Task: estimate the B2GP-PLYP-D3(BJ)//ωB97X-D3(BJ) result for the gas-phase dissociative ionization e⁻ + SnEtCl → SnCl + C2H5⁺ + 2 e⁻ (remark: not checked against measurements).
Answer: Eth (thermochemical, 0 K) 10.24 eV

Q: What does LC-ωPBE-D3(BJ)/SMD//B3LYP-D4 give for the aqueous cleavage of the B-O bond of B(OH)2-OPO(OH)2 (a cluster model of borophosphosilicate glass) by HF (3 further explicit waters, etchant at 1 mol/L, associative path) (remark: this method missed its lab check)?
A: The Δ‡G at 25 °C (greatest increase from the reactants or any preceding local minimum) is 29.4 kJ/mol and the decadic logarithm of the Eyring–Polanyi rate per bond in s⁻¹ at 25 °C with etchant at 1 mol dm⁻³ is 7.6.